Calculations on a Ga atom (bonded to 4 O; 3.29 Å from the defect) at interstitial H (charge -1; as H on metal; nearest metals Ga at 1.8 Å, In at 1.9 Å, Ga at 2.2 Å, Ga at 3.2 Å and Ga at 3.3 Å) in amorphous oxide with a metal composition of In:Ga:Zn = 1:4:1 with LAK on r²SCAN geometries (remark: such values missed their lab check; a learned potential made the glass; usually not the lowest form at this charge; includes a lasting rearrangement of the glass) yield a ⁷¹Ga quadrupolar coupling constant C_Q of -13.6 MHz.
Calculations on a C atom (in C8H23OSb2Si2; bonded to 3 H and Si; one of 6 alike) of the adsorbed product of the step O-Sb(OEt)2* + Sb(SiMe3)3 → O-Sb(OEt)(Sb(SiMe3)2)* + SiMe3(OEt) (earlier: Sb(OEt)3 binds at O-H and loses OEt as EtOH) on (101) surface of α-cristobalite SiO₂ with a single-silanol density of 4.9 nm⁻² (adsorbate coverage of 0.61 per nm²) with r²SCAN ΔSCF on r²SCAN+rVV10 geometries (remark: not checked against measurements; the product may have lower forms; less sure, as electrons probably drifted into a level that the hole pulls down) yield a core-level C 1s binding-energy shift (relative to C bonded to 3 H and Si in gaseous Sb(SiMe3)3) of 0.30 eV and a final-state (screening) part of the C 1s shift (relative to C bonded to 3 H and Si in gaseous Sb(SiMe3)3) of -0.44 eV.
With DD-r²SCAN, we obtain for the H-Si pair (Hᵢ–Si(N)) in beta-Si₃N₄ (at the N site with 3 Si neighbors (average distance 1.74 Å), spin moment 1 μB in the +1 charge state and 0 μB in the 0 charge state) (remark: one charge is never the lowest (negative U); from an extrapolated curve; such barriers missed their lab check, and real ones can be far lower) a classical barrier for hole capture at charge state 0 (configuration-coordinate diagram) of 0.15 eV.
Calculations on an O atom (bonded to 3 In and 1 Ga; to 3 In without the defect; 2.71 Å from the defect) at interstitial H (charge +1; as a hydroxyl; nearest metals Zn at 2.3 Å, Ga at 2.5 Å, Ga at 2.6 Å, In at 2.6 Å and In at 2.9 Å) in amorphous oxide with a metal composition of In:Ga:Zn = 2:1:3 with r2SCAN meta-GGA (remark: such values missed their lab check; a learned potential made the glass) yield a C_Q(¹⁷O) of 1.62 MHz and a quadrupolar asymmetry parameter η_Q of 0.67.